Simulation summary

amorphous Ga76Al24 oxide
functional: r2SCAN+rVV10
remark: a learned potential made the glass
mass density: 4.850 g/cm³
Young's modulus: 128 GPa
mean coordination of the cations: 4.59
mean bond length ⟨d⟩: 1.874 Å
energy of formation: -2.30 eV per atom

amorphous Si₄₃C₂₁N₂₇H₉ (mass density 2.811 g cm⁻³)
functional: r2SCAN
remark: a learned potential made the glass
static relative permittivity: 9.77